We ran PBEsol on Ru3Ni2Cu (P4mm) (-0.75% biaxial strain in the (001) plane) and found that its volume is 12.1 Å³ per atom.